{"formula": "Co1 Fe1 Ga1 V1", "sg": "F4̄3m", "xc": "PBEsol+SOC", "density of states within about 0.2 eV of the Fermi energy [states/eV per atom]": 0.822, "maximum site-projected spin moment [μB]": 0.547, "largest orbital moment magnitude on any atom [μB]": 0.006}
{"formula": "Ge1 Si3", "sg": "P3m1", "xc": "r²SCAN", "mass per unit volume [g/cm³]": 3.149, "average nearest-neighbor distance ⟨dNN⟩ [Å]": 2.368, "lattice parameter along the a axis [Å]": 3.866, "unit-cell parameter c [Å]": 19.18, "⟨d⟩ from the Ge site to its 4 NNs [Å]": 2.390}
{"formula": "As4 Ca2 Hg1 Mg1", "sg": "I4̄m2", "xc": "r²SCAN", "density of states within about 0.2 eV of the Fermi energy [states/eV per atom]": 0.145}
{"formula": "Hf1 Ni2 Si2", "sg": "I4/mmm", "case": "uniaxial [110] strain of -0.5%", "xc": "SG4", "atomic volume [Å³ per atom]": 13.2}
{"formula": "As3 Bi1 Ga6 Sb2", "sg": "C2/m", "case": "same cell size and shape as Sc₆As₃Sb₂Bi", "xc": "r²SCAN", "computed energy gap [eV]": 0.00}
{"formula": "N4 P1 Sc1 Zn2", "sg": "I4̄", "case": "same cell size and shape as Zn₂GaPN₄", "xc": "GGA-PBEsol", "G_VRH [GPa]": 61.73, "polycrystalline Young's modulus (Hill) [GPa]": 169.9, "c11 [GPa]": 291.1, "c12 [GPa]": 182.4, "c13 [GPa]": 210.7}
{"formula": "MnFeCo4Ga2", "sg": "P4/mmm", "xc": "MACE-MPA-0 (machine-learned potential)", "remark": "without LO-TO splitting", "highest-frequency Γ mode without LO–TO splitting [cm^-1]": 274}
{"formula": "Ga1 Ge1 Mg4 Pt2", "sg": "P6̄m2", "xc": "LDA", "atomic volume [Å³ per atom]": 17.1}
{"formula": "Cr1 Ni3", "sg": "P6₃/mmc", "xc": "MEAM (force field)", "remark": "not the ground state", "c44 [GPa]": 57.95, "Poisson's ratio (Voigt–Reuss–Hill average)": 0.325, "polycrystalline longitudinal sound velocity [km/s]": 5.790, "polycrystalline transverse sound velocity [km/s]": 2.946, "ΘD (elastic) [K]": 440.1}
{"formula": "Sn5STe4", "sg": "Imm2", "xc": "GGA-PBEsol", "lattice parameter along the a axis [Å]": 4.371, "unit-cell edge length b [Å]": 30.87, "unit-cell parameter c [Å]": 4.457, "mass per unit volume [g/cm³]": 6.274, "average nearest-neighbor distance ⟨dNN⟩ [Å]": 2.968, "shortest S–X distance (X in the first shell) [Å]": 2.772}
{"formula": "Hf1 S1 Se5 Sn2", "sg": "Cm", "case": "same cell size and shape as Sn₂PtSe₅S", "xc": "r2SCAN+D3(BJ)", "average nearest-neighbor distance ⟨dNN⟩ [Å]": 2.637, "⟨d⟩ from the Hf site to its 6 NNs [Å]": 2.630}
{"formula": "AgCdAlTe3", "sg": "Cm", "xc": "GGA-PBEsol", "formation energy per atom [eV/atom]": -0.31}
{"formula": "Na6AsPS8", "sg": "Pm", "case": "-1% uniaxial strain along [001]", "xc": "r²SCAN", "remark": "doubtful", "effective mass of electrons [m_0]": 2.06}
{"formula": "Al1 Au1 Se4 Sn1", "sg": "C2", "case": "C2 site ordering", "xc": "LDA", "ΔE relative to the I4̄ configuration [meV per atom]": 28.52}
{"formula": "Pt2 Si3", "sg": "P6₃/mmc", "case": "P = 12 GPa", "xc": "r²SCAN", "atomic volume [Å³ per atom]": 15.0}
{"formula": "C4 Nb2 Si1 Zr1", "sg": "P3m1", "xc": "HSE12s", "computed energy gap [eV]": 0.00}
{"formula": "Ba1 Gd2 S3", "sg": "C2/m", "xc": "HSE", "atomic volume [Å³ per atom]": 24.6}
{"formula": "Ni1 Ru9", "sg": "P6̄m2", "xc": "r²SCAN", "lattice parameter along the a axis [Å]": 2.700, "unit-cell parameter c [Å]": 21.08, "mass per unit volume [g/cm³]": 12.08, "average nearest-neighbor distance ⟨dNN⟩ [Å]": 2.612}
{"formula": "Al1 Nb3", "sg": "P4/mmm", "case": "+4.5% [110]/[001] shear strain", "xc": "GGA-PBEsol", "remark": "doubtful", "mean Fermi velocity ⟨vF⟩ [10⁵ m/s]": 3.533}
{"formula": "Co1 Fe4 Ni3", "sg": "R3m", "xc": "EAM (force field)", "bulk modulus B0 [GPa]": 144}
{"formula": "Ba3 Cu6 Ge2 Si1", "sg": "C2/m", "case": "ε_biax = +2.25% in the (001) plane", "xc": "SOGGA11", "computed energy gap [eV]": 0.00}
{"formula": "Ge1 Li2 S4 Sn1", "sg": "Cm", "xc": "LAK", "formation energy per atom [eV/atom]": -0.93}
{"formula": "C1 O1", "sg": "Pnma", "xc": "LMBJ", "effective mass of electrons [m_0]": 2.20}
{"formula": "Cd1 Pd7", "sg": "Fm3̄m", "xc": "GFN1-xTB (tight binding)", "remark": "without LO-TO splitting", "highest-frequency Γ mode without LO–TO splitting [cm^-1]": 189}
{"formula": "Au4 Sc1 Sn1", "sg": "F4̄3m", "xc": "LDA", "density of states within about 0.2 eV of the Fermi energy [states/eV per atom]": 0.486}
{"formula": "Co3 Fe1 Pd3", "sg": "Imm2", "xc": "MACE-MPA-0 (machine-learned potential)", "formation energy per atom [eV/atom]": 0.03}
{"formula": "Cu2 Ni1 Ta1 Ti1", "sg": "P4/nmm", "case": "ε_biax = -1.2% in the (110) plane", "xc": "GGA-PBEsol", "atomic volume [Å³ per atom]": 13.2}
{"formula": "Cu3BiSe4", "sg": "P-43m", "xc": "MACE-MPA-0 (machine-learned potential)", "G_VRH [GPa]": 11.11, "polycrystalline Young's modulus (Hill) [GPa]": 31.02, "c11 [GPa]": 60.85, "c12 [GPa]": 43.84, "c44 [GPa]": 13.29, "Poisson's ratio (Voigt–Reuss–Hill average)": 0.396}
{"formula": "Ag1 Co1", "sg": "R3̄m", "xc": "GGA-PBEsol", "magnetization M [Bohr magnetons per atom]": 0.85}
{"formula": "Ag2 Co1 Sc3", "sg": "Cmmm", "case": "ε_biax = +2.4% in the (001) plane", "xc": "r²SCAN", "lattice parameter along the a axis [Å]": 4.745, "unit-cell edge length b [Å]": 14.19, "unit-cell parameter c [Å]": 6.630, "mass per unit volume [g/cm³]": 6.096, "average nearest-neighbor distance ⟨dNN⟩ [Å]": 2.786, "shortest Sc–X distance (X in the first shell) [Å]": 2.690}
{"formula": "Pd6 Sc1 Ti1", "sg": "P4/mmm", "case": "ε_biax = +2% in the (001) plane", "xc": "PBEsol+SOC", "remark": "doubtful", "density of states within about 0.2 eV of the Fermi energy [states/eV per atom]": 0.476}
{"formula": "ZnSiO₃ ilmenite", "xc": "PBEsol+D3", "directionally averaged hole effective mass (harmonic mean) [m_0]": 2.023}